Computed values

[HSE06 + SOC] tungsten tetrachloride oxide [I4], conduction-band electrons: thermoelectric power (TEP) at 900 K with doping of 1e+18 per cubic centimetre = -763 μV/K, thermoelectric power (TEP) at 900 K with doping of 1e+19 per cubic centimetre = -564 μV/K, thermoelectric power (TEP) at 900 K with doping of 1e+20 per cubic centimetre = -367 μV/K, thermoelectric power (TEP) at 900 K with doping of 1e+21 per cubic centimetre = -173 μV/K